DFT results

When GaAlN2 (I-42d, #122) is calculated with r2SCAN, the energy offset between the first and second valence bands is 0.00 eV.
When mercury tungstate (C2/c, #15) is calculated with r2SCAN, the Hg 5d electron count per atom (filled states) is 9.8, the occupied Hg 5d band center relative to the valence band maximum is -4.94 eV, the W 5d electron count per atom (filled states) is 3.1, the occupied W 5d band center relative to the valence band maximum is -4.09 eV, the O 2p electron count per atom (filled states) is 4.9 and the occupied O 2p band center relative to the valence band maximum is -2.76 eV.
We ran r2SCAN on Sc8PSe3S3 (R-3m) and found that its mean Bader atomic volume of scandium is 13.2 Å^3, its mean Bader atomic volume of phosphorus is 26.4 Å^3, its mean Bader atomic volume of selenium is 29.6 Å^3 and its mean Bader atomic volume of sulfur is 25.8 Å^3.
When Cs2Br3Cl6 (C2/c, #15) is calculated with r2SCAN+rVV10, the Cs 5p electron count per atom (filled states) is 6.0, the occupied Cs 5p band center relative to the valence band maximum is -6.55 eV, the Br 4p electron count per atom (filled states) is 4.8, the occupied Br 4p band center relative to the valence band maximum is -2.39 eV, the Cl 3p electron count per atom (filled states) is 5.4 and the occupied Cl 3p band center relative to the valence band maximum is -1.69 eV.
When ScCu2Al2 (I4/mmm) is calculated with r2SCAN, the volume-normalized absorption cross section of a small nanosphere in water (400–700 nm) is 18 μm²/μm³ and the volume-normalized absorption cross section of a small nanosphere in water (700–1350 nm) is 6.0 μm²/μm³.
We ran r2SCAN+rVV10 on tantalum pentachloride (C2/m, #12) and found that its cohesive energy with SOC is 4.03 eV/atom.
We ran r2SCAN on Y6Al2ON (Fm-3m, #225) and found that its wavelength of the dip in reflectivity is 520 nm and its R at the reflectance dip is 54 %.
We ran r2SCAN on C8H14I2N2 (Cmce, #64) and found that its r2SCAN Eg w/o SOC is 1.07 eV.
When Al2Se3 (Pnma) is calculated with r2SCAN, the formation energy relative to the convex hull is 0.0 meV per atom, the crystal binding energy relative to isolated atoms is 3.96 eV/atom and the crystallographic density Dx is 3.99 g cm⁻³. When Al2Se3 (phase not stated) is measured, the cohesive energy is 3.93 eV per atom (heats of formation). When Al2Se3 (α) is measured, the density is 3.91 g/cm³.
When Co3Zn2Ga2 (R-3m, #166) is calculated with r2SCAN, the enthalpy of formation is -0.01 eV/atom.
We ran r2SCAN shifted to the HSE06 gap on AgTeO4 (P-1, #2) and found that its long-wavelength refractive index is 2.54, its electronic dielectric constant is 6.45, its n(589 nm) is 3.89, its birefringence in the long-wavelength limit is 0.878, its refractive-index anisotropy at 589 nm is 1.961 and its direct absorption edge (α = 1 μm⁻¹) is 1.99 eV.
We ran r2SCAN on MnPt4 (C2/m, #12) and found that its magnetic moment is 0.00 Bohr magnetons per atom.